Simulation summary

formula  symmetry  case  functional  result  experiment
Sc3BN  R-3m  -  anisotropic Eliashberg theory in PBEsol  critical temperature within the anisotropic Migdal–Eliashberg formalism 0.0 K  -
Li3InBi2  I-42d  -  r²SCAN+rVV10  E_form -0.44 eV atom⁻¹  -
AgTcSc2  Fm-3m  -  r²SCAN  E_form -0.23 eV atom⁻¹  -
BiSn6Ir5  I4mm  -  r²SCAN  calculated density 12.82 g/cm³; energy above the lowest-energy combination of other phases 32 meV atom⁻¹; crystal binding energy relative to isolated atoms 5.00 eV atom⁻¹; electronic DOS g(EF) 0.14 per eV per atom  -
W2HgTe4  R-3m  -  r²SCAN+rVV10  total magnetic moment per atom 0.00 μB/atom  -
RhGe  Cmcm  -  r²SCAN  total magnetic moment per atom 0.00 μB/atom  -
ordered NiTe0.5S1.5  P-3m1  -  r²SCAN+rVV10  total magnetic moment per atom 0.00 μB/atom  -
Ag2LiSb  I4/mmm  -  r²SCAN  bulk elastic modulus 64 GPa  -
CrTiNbO6  P-421m  -  r²SCAN  modulus of elasticity in shear 110 GPa; modulus of elasticity 282 GPa  -
Sn3AsTe2  P-3m1  (0001) surface  r²SCAN+rVV10  electron work function 4.39 eV  -
MgSiAs2  C222  (701) surface  r²SCAN  surface formation energy 0.70 J/m^2  -
hexagonal GaN  -  -  HSE06 with spin-orbit coupling where it matters, averaged at 300 K, over all directions  avg. mh* at the HSE06 level 1.48 m_0  hole mass = 0.8 m_e (wurtzite)
Co3BeSi4  R-3m  -  isotropic Eliashberg theory in r²SCAN  superconducting critical temperature Tc (isotropic Migdal–Eliashberg, r2SCAN) 0.3 K  -
In2ZnS4  I-4  -  HSE06, with r²SCAN's spin-orbit correction  calculated photodiode Eg 2.65 eV  -
RuNi2NbTa2B4  Pmm2  -  PBEsol  calculated density 11.29 g/cm³; energy above the lowest-energy combination of other phases 53 meV atom⁻¹; electronic DOS g(EF) 0.54 per eV per atom  -
WP  P-6m2  -  r²SCAN  calculated density 12.34 g/cm³; energy above the lowest-energy combination of other phases -94 meV atom⁻¹; crystal binding energy relative to isolated atoms 6.10 eV atom⁻¹; electronic DOS g(EF) 0.36 per eV per atom  WP (MnP-type, Pnma): density = 12.3 g/cm³
In2AgNaSe4  R-3m  (01-18) surface  r²SCAN+rVV10  ionisation energy 5.27 eV  -
NdCsSb4O12  P-31m  -  r²SCAN  V/N 16.1 A^3/atom  -
BaCr2VO6  Cmc21  -  r²SCAN+U  V/N 14.1 A^3/atom  -
PbSnSbO6  P312  -  r²SCAN  bulk elastic modulus 122 GPa  -
Zr2MgH6  P-3m1  -  PBEsol  E_form -0.52 eV atom⁻¹  -
Ga2SiTe  I-42d  carriers: holes  a model fitted to full electron-phonon transport (PBEsol, on bands fitted to HSE06's, with spin-orbit coupling)  highest direction-averaged hole power factor (PF), modeled by a fit to full matrix elements 18 μW/(cm K²)  -
SF7B  P2_12_12_1  -  r²SCAN+rVV10  calculated density 2.24 g/cm³; energy above the lowest-energy combination of other phases 23 meV atom⁻¹; crystal binding energy relative to isolated atoms 4.06 eV atom⁻¹  -
RhSnSbO6  Cmmm  -  r²SCAN  largest eigenvalue of κ_lat (r2SCAN, phonon BTE, T = 300 K) 43.21 W/m-K  -
Pd4Ag3Hg  Pmmm  -  r²SCAN  V/N 16.4 A^3/atom  -
chalcopyrite-type ZnSiP2  -  -  HSE06 with spin-orbit coupling where it matters, over all directions  me* 0.35 m_0  electron mass = 0.11 m_e (300 K, Hall effect)
CrBe3N4  P-43m  (110) surface, non-spin-polarized  r²SCAN  surface formation energy 2.26 J/m^2  -
PtSrGe  P2_13  -  r²SCAN  E_form -1.00 eV atom⁻¹  -
CaMgAu4O8  I-4  -  r²SCAN  calculated density 9.42 g/cm³; energy above the lowest-energy combination of other phases 15 meV atom⁻¹; crystal binding energy relative to isolated atoms 3.96 eV atom⁻¹  -
Hg2MgRbCsTe4  Ima2  -  Meep, on r²SCAN+rVV10 with the gap of HSE06  ER of the wire-grid polarizer (WGP) at 248 nm 37.1 dB; WGP transmission T (λ = 248 nm) 43 %  -
rock-salt ZrN  Fm-3m  -  PBEsol  line resistivity at 8 nm linewidth and 300 K (square cross-section) 17.1 μΩ·cm  -
Al3Tc3Hf2Sc4  P-3m1  (10-11) surface  r²SCAN  electron work function 3.68 eV  -